Simulation summary

We ran SevenNet-0 (machine-learned potential) on the (100) surface of Zr-Rh-Ag compound ZrRhAg2 [No. 139] (7.6 Å thick) and found that its surface formation energy is 1.37 J/m^2.
We ran HSE06 on the (10-10) surface of FeCo4Pt [P6/mmm] (10.4 Å film) and found that its computed band-gap energy is 0.00 eV.
When a (001) film of HfZr2Rh3 (about 15 Å thick (on the ordered crystal's own axes), with Ni for the outermost Rh) is calculated with HISS, the computed band-gap energy is 0.00 eV.
We ran PBEsol on Cl4IRb5 [No. 12] (remark: doubtful) and found that its directionally averaged hole effective mass (harmonic mean) is 1.785 m_0.
When the (110) surface of AuSnSb2 [I-42d] (9.0 Å film) is calculated with PET-MAD-S 1.6 (machine-learned potential), the surface formation energy is 0.43 J/m^2.
When the (10-10) surface of scandium rhodium gallium silicide Sc3RhGa3Si2 [No. 189] (22.6 Å thick) is calculated with HSE12, the work function Φ is 3.59 eV.
We ran PBEsol on the (110) surface of PuBi [Fm-3m] (13.4 Å film) (remark: not the ground state) and found that its DOS near E_F (about ±0.2 eV) is 5.290 states/eV per atom, its spin polarization near E_F is 93.76 % and its maximum site-projected spin moment is 5.149 μ_B.
We ran MACE-MPA-0 (machine-learned potential) on the Sr-Eu-Ca compound SrEuCa12 [No. 148] and found that its compression modulus is 17 GPa.